ωB97M-V//ωB97X-D3(BJ) predicts that the gas-phase ion-pair formation e⁻ + SiF3(OSiMe3) → SiF2(OSiMe3)⁺ (rearranged) + F⁻ + e⁻ (remark: not checked against measurements) has a thermochemical threshold E_th(0 K) of 9.54 eV.